Calculated properties

formula & space group & case & experiment & method & shear modulus [GPa] & modulus of elasticity [GPa] \\
\hline
B27-titanium monoboride & - & - & Young's modulus 467 GPa (whisker) & DFT-r2SCAN & 202.1 & 462 \\
KTlBr2 & R-3m & - & - & r2SCAN+rVV10 & 8 & 21 \\
La$_{2}$Au$_{7}$Sb$_{3}$ & C2/m & without spin polarization & - & DFT-r2SCAN & 22 & 61 \\
VRh & P4/mmm & - & - & DFT-r2SCAN & 99 & 263 \\
Ta$_{2}$CN & R3m & - & - & DFT-r2SCAN & 174.6 & 446 \\
CmF$_{3}$ & P6$_{3}$/mmc & - & - & DFT-r2SCAN & 25 & 70 \\
CeNi$_{2}$Al$_{5}$ & Immm & - & - & DFT-PBE & 61.1 & 151 \\
TiNiB & Pnma & - & - & DFT-r2SCAN & 142 & 354 \\
Sc$_{2}$In$_{3}$ & P4/m & - & - & DFT-r2SCAN & 41 & 102 \\
Cs$_{2}$Nb$_{3}$Tc$_{3}$S$_{6}$ & P-6 & - & - & r2SCAN+rVV10 & 20 & 51 \\
BaTaNbO6 & P312 & - & - & DFT-r2SCAN & 37 & 99 \\
aluminum thiophosphate & P-42c & - & - & r2SCAN+rVV10 & 11 & 28 \\
CaAl2O4 & P21/m & - & - & DFT-r2SCAN & 83 & 212 \\
Sr$_{3}$PbO$_{4}$ & Pm-3m & - & - & DFT-r2SCAN & 54 & 137 \\
K$_{2}$PdC$_{2}$ & P-3m1 & - & - & r2SCAN+rVV10 & 17 & 44 \\
CsCl-type SmRh & - & - & - & DFT-PBE & 27.9 & 77 \\
Ti$_{3}$ZnGa$_{4}$Al$_{2}$ & Cmmm & - & - & DFT-r2SCAN & 76 & 188 \\
ErCrO3 & Pnma & - & - & DFT-PBE & 96 & 247 \\
FeNiB$_{2}$ & I4$_{1}$md & - & - & DFT-r2SCAN & 143 & 359 \\
Hf$_{3}$Ni$_{4}$Si$_{4}$ & Immm & - & - & DFT-PBE & 110 & 273 \\
MgBeO$_{2}$ & Pna2$_{1}$ & - & - & DFT-r2SCAN & 81.1 & 209 \\
NiPdHg$_{4}$ & P4/mmm & - & - & DFT-r2SCAN & 24 & 65 \\
KRu$_{2}$P$_{2}$ & I4/mmm & - & - & DFT-r2SCAN & 35 & 86 \\
aluminum oxychloride & Pmmn & - & - & r2SCAN+rVV10 & 38 & 93 \\
RbMoAs & P63/m & - & - & DFT-r2SCAN & 10 & 24 \\
Na2BF3(BF4)2 & P1 & - & - & DFT-r2SCAN & 6.3 & 17 \\
LaMgCu$_{2}$ & P6$_{3}$/mmc & - & - & DFT-PBE & 20 & 54 \\
Tl$_{4}$TiSe$_{4}$ & P2$_{1}$/c & - & - & r2SCAN+rVV10 & 9 & 24 \\
LiLaIr2H6 & Fm-3m & - & - & DFT-r2SCAN & 39 & 108 \\
ZrCuSiP & P4/nmm & - & - & DFT-r2SCAN & 96.4 & 237 \\
NaLaGe & Pnma & - & - & DFT-r2SCAN & 27 & 66 \\
CrWSi$_{4}$N$_{8}$ & P-6m2 & - & - & r2SCAN+rVV10 & 96 & 232 \\